| Formula | Space group | Functional | Result |
|---|---|---|---|
| Ni1 Pb3 Y5 | P63/mcm | r²SCAN | interband ε2 (0.5 eV) 49; interband ε2 (0.75 eV) 37; interband ε2 (1 eV) 22; interband ε2 (1.25 eV) 19; interband ε2 (1.5 eV) 18; interband ε2 (2 eV) 15 |
| C14 ZrFe2 | P63/mmc | r²SCAN | interband ε2 (0.5 eV) 40; interband ε2 (0.75 eV) 45; interband ε2 (1 eV) 36; interband ε2 (1.25 eV) 35; interband ε2 (1.5 eV) 35; interband ε2 (2 eV) 31 |
| SrPd4BiAs2 | P4/mmm | r²SCAN | interband ε2 (0.5 eV) 52; interband ε2 (0.75 eV) 28; interband ε2 (1 eV) 23; interband ε2 (1.25 eV) 16; interband ε2 (1.5 eV) 13; interband ε2 (2 eV) 10 |
| Mo3 N1 Pd2 | P4132 | r²SCAN | interband ε2 (3 eV) 24; interband ε2 (5 eV) 10 |
| In1 Pd6 Zn1 | P4/mmm | r²SCAN | interband ε2 (3 eV) 9.5; interband ε2 (5 eV) 5.3 |
| Co2O(PO4) | I41/amd | r2SCAN+U | interband ε2 (3 eV) 0.55; interband ε2 (5 eV) 1.6 |
| Bi1 Ga3 La2 Pt4 | P-4m2 | r²SCAN | interband ε2 (0.5 eV) 69; interband ε2 (0.75 eV) 58; interband ε2 (1 eV) 37; interband ε2 (1.25 eV) 28; interband ε2 (1.5 eV) 23; interband ε2 (2 eV) 13 |
| Ir3 Sc2 Zn1 | P-3m1 | r²SCAN | interband ε2 (3 eV) 9.7; interband ε2 (5 eV) 15 |
| Ir1 Ni2 Sc1 | P4/mmm | r²SCAN | interband ε2 (0.5 eV) 38; interband ε2 (0.75 eV) 37; interband ε2 (1 eV) 39; interband ε2 (1.25 eV) 42; interband ε2 (1.5 eV) 29; interband ε2 (2 eV) 28 |
| MnNbO4 | I-4m2 | r2SCAN+U | interband ε2 (0.5 eV) 0.02; interband ε2 (0.75 eV) 0.93; interband ε2 (1 eV) 3.3; interband ε2 (1.25 eV) 4.0; interband ε2 (1.5 eV) 3.4; interband ε2 (2 eV) 2.2 |
| Ir1 O4 Pb1 Tl1 | Imma | r²SCAN | interband ε2 (0.5 eV) 36; interband ε2 (0.75 eV) 19; interband ε2 (1 eV) 21; interband ε2 (1.25 eV) 13; interband ε2 (1.5 eV) 4.4; interband ε2 (2 eV) 2.5 |
| Ag5 Au1 Sr6 | Cmmm | r²SCAN | interband ε2 (3 eV) 5.6; interband ε2 (5 eV) 4.0 |
| Er4 Ga12 Pd1 | Im-3m | r²SCAN | interband ε2 (3 eV) 17; interband ε2 (5 eV) 8.0 |
| Ba3 Ge2 Sn2 | Immm | r²SCAN | interband ε2 (3 eV) 11; interband ε2 (5 eV) 6.3 |
| CrFe | Cmme | r²SCAN | interband ε2 (3 eV) 25; interband ε2 (5 eV) 8.1 |
| Cu2 Ga1 Pd5 | Pbam | r²SCAN | interband ε2 (0.5 eV) 85; interband ε2 (0.75 eV) 75; interband ε2 (1 eV) 47; interband ε2 (1.25 eV) 33; interband ε2 (1.5 eV) 25; interband ε2 (2 eV) 17 |
| Th3Ni5 | P-62m | r²SCAN | interband ε2 (3 eV) 19; interband ε2 (5 eV) 11 |
| Mg1 Sc4 Zn3 | R-3m | r²SCAN | interband ε2 (3 eV) 10; interband ε2 (5 eV) 7.6 |
| YPd2Zn2 | P21/m | r²SCAN | interband ε2 (0.5 eV) 83; interband ε2 (0.75 eV) 49; interband ε2 (1 eV) 29; interband ε2 (1.25 eV) 20; interband ε2 (1.5 eV) 17; interband ε2 (2 eV) 10 |
| As1 La2 Ni4 P3 | P-4m2 | r²SCAN | interband ε2 (0.5 eV) 59; interband ε2 (0.75 eV) 44; interband ε2 (1 eV) 24; interband ε2 (1.25 eV) 19; interband ε2 (1.5 eV) 14; interband ε2 (2 eV) 14 |
| Sc3MoRu4 | R-3m | r²SCAN | interband ε2 (3 eV) 23; interband ε2 (5 eV) 15 |
| Dy1 Hg1 | Pm-3m | r²SCAN | interband ε2 (0.5 eV) 21; interband ε2 (0.75 eV) 14; interband ε2 (1 eV) 15; interband ε2 (1.25 eV) 19; interband ε2 (1.5 eV) 20; interband ε2 (2 eV) 16 |
| CaAu6Sb2 | C2/m | r²SCAN | interband ε2 (0.5 eV) 38; interband ε2 (0.75 eV) 43; interband ε2 (1 eV) 46; interband ε2 (1.25 eV) 36; interband ε2 (1.5 eV) 29; interband ε2 (2 eV) 21 |
| Ag6 Cr1 O8 Si1 | I41/amd | r²SCAN | interband ε2 (0.5 eV) 0.01; interband ε2 (0.75 eV) 0.04; interband ε2 (1 eV) 0.21; interband ε2 (1.25 eV) 0.48; interband ε2 (1.5 eV) 0.94; interband ε2 (2 eV) 2.6 |
| La4ScSb5 | I4/mmm | r2SCAN+rVV10 | interband ε2 (0.5 eV) 4.8; interband ε2 (0.75 eV) 11; interband ε2 (1 eV) 12; interband ε2 (1.25 eV) 14; interband ε2 (1.5 eV) 13; interband ε2 (2 eV) 11 |
| Li3NdSb2 | P-3m1 | r²SCAN | interband ε2 (0.5 eV) 0.10; interband ε2 (0.75 eV) 0.02; interband ε2 (1 eV) 2.4; interband ε2 (1.25 eV) 9.9; interband ε2 (1.5 eV) 11; interband ε2 (2 eV) 14 |
| Hf1 Nb3 Ta4 | P4/mmm | r²SCAN | interband ε2 (0.5 eV) 72; interband ε2 (0.75 eV) 38; interband ε2 (1 eV) 21; interband ε2 (1.25 eV) 16; interband ε2 (1.5 eV) 13; interband ε2 (2 eV) 8.3 |
| SrCaPt2Zn | Imm2 | r²SCAN | interband ε2 (0.5 eV) 25; interband ε2 (0.75 eV) 24; interband ε2 (1 eV) 25; interband ε2 (1.25 eV) 14; interband ε2 (1.5 eV) 11; interband ε2 (2 eV) 9.6 |
| Al2 Ga1 La1 Pt1 | I4mm | r²SCAN | interband ε2 (0.5 eV) 44; interband ε2 (0.75 eV) 48; interband ε2 (1 eV) 41; interband ε2 (1.25 eV) 26; interband ε2 (1.5 eV) 26; interband ε2 (2 eV) 20 |
| Au3 Ba2 Ga4 Ge1 | P-4m2 | r²SCAN | interband ε2 (0.5 eV) 82; interband ε2 (0.75 eV) 67; interband ε2 (1 eV) 36; interband ε2 (1.25 eV) 32; interband ε2 (1.5 eV) 26; interband ε2 (2 eV) 17 |
| Ag1 Bi2 O8 Te1 | C2/m | r²SCAN | interband ε2 (0.5 eV) 16; interband ε2 (0.75 eV) 13; interband ε2 (1 eV) 10; interband ε2 (1.25 eV) 5.0; interband ε2 (1.5 eV) 5.2; interband ε2 (2 eV) 3.0 |
| Hf4Fe5Al | P4/mmm | r²SCAN | interband ε2 (3 eV) 20; interband ε2 (5 eV) 11 |